Calculated properties

Calculations on a surface Hf atom (bonded to 7 O; 1.9 Å below the surface's top heavy atom; one of 3 alike) of hydroxylated monoclinic HfO2(-111), with 2.3 terminal OH and 2.3 bridging OH per nm² with r²SCAN ΔSCF on r²SCAN+rVV10 geometries (remark: its lab check passed, but had no case like this; less sure for a transition metal in a compound) yield a ΔE_B(Hf 4f7/2) relative to the substrate line of -0.05 eV, an initial-state contribution to the Hf 4f7/2 core-level shift relative to the substrate peak of -0.22 eV and a final-state contribution to the Hf 4f7/2 core-level shift relative to the substrate peak of 0.17 eV.